Simulation summary

* scandium copper oxide (Sc4CuO7) (#12): MACE-MPA-0 (machine-learned potential) average volume per atom 11 Å³/atom
* lithium cadmium gallium sulfide (LiCd2GaS4) (#82), +4.5% biaxial strain parallel to (001): PBEsol+D3(BJ) harmonic mean of the directional hole effective masses 0.464 mₑ